First-principles data

crystal & space group & case & theory & remark & result \\
\hline
Ag & Fm-3m & interstitial O, most stable site, O next to 6 Ag & DFT (r2SCAN) & - & minimum O-Ag distance 2.25 Å; distance from O to the nearest ideal Ag lattice site 2.05 Å \\
RuAl & Pm-3m & randomly placed Al vacancies, 11.8 per 100 lattice sites, or 24% of the Al sites & DFT-PBEsol & - & RMS atomic displacement from lattice sites 0.27 Å; largest principal strain against the perfect crystal at equal volume (in any cell, uncertain by up to 2 points) 0.8 % \\
surface reaction Al(N(CH$_3$)$_2$)3Cl(ads) → Al(N(CH$_3$)$_2$)3(ads) + Cl(ads) on aluminum-terminated γ-TiAl(110) & - & - & r²SCAN+rVV10//rev-vdW-DF2 & the same calculation in rev-vdW-DF2 missed its lab check; the slab's lower magnetic state isn't used & activation barrier relative to the adsorbed reactant 1.03 eV \\
gaseous CoCp⁺ & - & quartet, cation of: (cyclopentadienyl)cobalt & ωB97X-D3(BJ) & - & center-to-ligand d$_{min}$(Co–C) 2.117 Å; center-to-ligand d$_{max}$(Co–C) 2.186 Å \\
reaction dmpd* → CH3C(CH)CHC(CH2)CH3* + H* on Ru(0001) & - & dmpd: 2,4-dimethylpentadienyl & harmonic transition-state theory on RPBE//rev-vdW-DF2 & - & log10(k$_f$/s⁻¹) at 200 °C 10.5; log10(k$_f$/s⁻¹) at 300 °C 11.0; log10(k$_f$/s⁻¹) at 400 °C 11.3; log10 of the reverse rate coefficient in s⁻¹ per surface site at 300 °C, for unit coverages of the reacting species 6.8 \\
clean (111) facet of Cu & - & reaction TaCl5 → TaCl4* + Cl*, A = 0.88 nm², P = 10 Pa & transition-state theory on optB88-vdW//r²SCAN+rVV10 & r2SCAN+rVV10 missed its lab check on sticking probabilities; the product can fall back, so it assumes a further step that takes 1 s & log10 of the site-normalized net reaction rate in s⁻¹ at 150 °C, with competing channels neglected 2.2; log10 of the site-normalized net reaction rate in s⁻¹ at 250 °C, with competing channels neglected -0.7; log10 of the site-normalized net reaction rate in s⁻¹ at 350 °C, with competing channels neglected -2.7; log10 of the site-normalized net reaction rate in s⁻¹ at 450 °C, with competing channels neglected -4.0 \\
Si & Fd$\bar{3}$m, cubic & (111) equi-biaxial tensile straining with free Poisson relaxation perpendicular to the plane & RPBE & - & in-plane Cauchy stress (σ$_1$ + σ$_2$)/2 under 0.8% biaxial strain 1.60 GPa; in-plane Cauchy stress (σ$_1$ + σ$_2$)/2 under 2% biaxial strain 3.83 GPa; in-plane Cauchy stress (σ$_1$ + σ$_2$)/2 under 4% biaxial strain 7.08 GPa; in-plane Cauchy stress (σ$_1$ + σ$_2$)/2 under 6% biaxial strain 9.76 GPa; in-plane Cauchy stress (σ$_1$ + σ$_2$)/2 under 8% biaxial strain 11.9 GPa; in-plane Cauchy stress (σ$_1$ + σ$_2$)/2 under 10% biaxial strain 13.5 GPa \\
amorphous SiO$_2$ with 4.1×10¹⁴ OH/cm² & - & reaction O-[C8H11O2Si]* + Ru(EtCp)2 → O-Ru(EtCp)* + [C8H11O2Si]EtCp (Ru(EtCp)2 = bis(ethylcyclopentadienyl)ruthenium) at a full inhibitor layer of trimethoxy(phenyl)silane (bound by SiPh(OMe)3 + H* → SiC8H11O2* + CH4O; 2.1 per nm²), supercell area of 1.45 nm² & ωB97M-V//r²SCAN+rVV10 & not checked against measurements; one patch of a glass that a learned potential made; the slab has a lower form & reaction energy to the adsorbed products, relative to the separated reactants 2.03 eV \\